Sr2CaSe3 (space group P-3m1)
functional: r2SCAN
m_e*: 0.39 m_e

gamma-Ge3N4 (space group Fd-3m), at 10 GPa
functional: HSE06
calculated direct band gap: 3.654 eV

Ta5V (space group Cmmm), +0.75% biaxial strain parallel to (010)
functional: r2SCAN
DOS within ~0.2 eV of E_F: 1.382 states/eV per atom
E(ε) − E(0): 1.560 meV atom⁻¹
half-trace of the in-plane stress tensor (compression negative): 1.833 GPa

SrH2PbO2BrCl (space group Cm), under uniaxial strain of +1% in the [100] direction
functional: PET-OMat-S (machine-learned potential)
cell volume per atom: 20 Å3/atom

ZrTi2Si2 (space group P4/mbm)
functional: PET-OMAD-S (machine-learned potential)
remark: without LO-TO splitting
highest-frequency Γ mode without LO–TO splitting: 433 cm⁻¹

Ag2CdSnS2Se2 (space group Fmm2)
functional: PBEsol
lowest zone-center optical phonon frequency (negative if imaginary): 29.12 cm⁻¹

Pb3MgGeTe5 (space group R3m)
functional: r2SCAN
ΔE_f: -0.5 eV atom⁻¹

ScCuSe2 (space group P-3m1)
functional: MACE-MPA-0+D3(BJ) (machine-learned potential)
ΔE_f: -1.1 eV atom⁻¹

Al2Se5 (space group C2/m)
functional: r²SCAN+rVV10
m_e*: 0.28 m_e

YTaGe (space group P4/nmm), on the lattice of YZrGe
functional: HISS+SOC
calculated band gap E_g: 0.0 eV

BaAu2O4 (space group I41/a), +2.4% uniaxial strain along [001], other dimensions held
functional: WC
calculated direct band gap: 1.412 eV

Ba2CuO2F (space group R-3m)
functional: r2SCAN
cell volume per atom: 22 Å3/atom

Ga4SiGeS2 (space group I-4)
functional: MACE-MPA-0 (machine-learned potential)
bulk modulus: 60 GPa

Sn2TiTe6 (space group C2/m)
functional: HSE06
remark: doubtful: it includes the strain energy of another functional's geometry
ΔE_f: -0.3 eV atom⁻¹

Ba2Cu3AgO4 (space group C2/m), under uniaxial strain of +1% in the [010] direction
functional: PBEsol
remark: without LO-TO splitting
highest-frequency Γ mode without LO–TO splitting: 625 cm⁻¹

GaAl6BN8 (space group F-43m), at 6 GPa
functional: PET-MAD-S 1.6 (machine-learned potential)
cell volume per atom: 10 Å3/atom

Na2PdS2 (space group Immm)
functional: PBEsol
calculated band gap E_g: 0.5 eV

CaPdO3 (space group R-3)
functional: HSE06
remark: doubtful
hole conductivity effective mass (directional harmonic mean): 3.467 m_e

In2TaAsO8 (space group Cmmm)
functional: PBEsol
speed of sound (shear waves, polycrystal): 3.367 km/s
Debye temperature from elastic constants: 494.0 K

Ti2WB6 (space group R-3m)
functional: PBEsol
ΔE_f: -0.9 eV atom⁻¹

B2 ScZn (space group Pm-3m)
functional: LDA+U
calculated band gap E_g: 0.0 eV

B2NP (space group P-4m2)
functional: HSE03
calculated band gap E_g: 1.2 eV

RbKLi2S2 (space group P4mm)
functional: r²SCAN+D3(BJ)
remark: doubtful: it includes the strain energy of another functional's geometry
ΔE_f: -1.5 eV atom⁻¹

TaPd2 (space group C2/m)
functional: WC
calculated band gap E_g: 0.0 eV